Simulation summary

Q: What does derived from Berry phases for the Born charges (r2SCAN+U) give for VSnO4 (space group Cmmm, #65)?
A: The largest principal Born effective charge of V is 7.23 e.

Task: estimate the derived from Berry phases for the Born charges (r2SCAN+U) result for V2In2O7 (space group Fd-3m, #227).
Answer: largest principal Born effective charge of V 7.08 e